DFT results

GGA-PBEsol run on vacancy-ordered double perovskite cesium hexachlorostannate finished: low-frequency dielectric constant = 6.1
LDA run on titanium dioxide (TiO₂) (space group Pnma), (010) surface plane, 7.5 Å thick film finished: E_vac − E_CBM = 4.92 eV; vs experiment: TiO2 (rutile, P42/mnm): electron affinity 3.9 eV (approximate)
LDA run on 9R-zinc sulfide (11-20) surface, 3.8 Å thick film finished: ionisation energy = 6.22 eV; vs experiment: ZnS (phase not stated): ionisation energy 7.5 eV
BLYP run on Sn₂GeSiO₈ (space group P2/m) (remark: doubtful: it includes the strain energy of another functional's geometry) finished: enthalpy of formation = -1.72 eV/atom